formula & system & theory & remark & bulk energy difference ΔE, parent phase minus monoclinic (P21/c) phase [meV per cation] \\
\hline
a free-standing (110) film of 6 cation layers cut from tetragonal (P42/nmc) ZrO2 & indexed on a 3.6 × 3.6 × 5.2 Å cell, 2×1 cell, bare, held to its symmetry & PBEsol on r2SCAN+rVV10 geometries & not checked against measurements & 78.7 \\
a free-standing (011) film of 8 cation layers cut from polar orthorhombic (Pca21) HfO2 & polar axis c, with 1 H2O taken up on each face per 37 Å² cell & PBEsol on r2SCAN+rVV10 geometries & not checked against measurements & 60.0 \\
m-Hf$_{0.5}$Zr$_{0.5}$O$_{2}$ (001) slab in vacuum (P21/c, 4 cation layers) & Hf/Zr alternating plane by plane, lateral cell relaxed, areas of the unrelaxed cut, unpassivated & HSE06 on r2SCAN+rVV10 geometries & not checked against measurements & 0.1 \\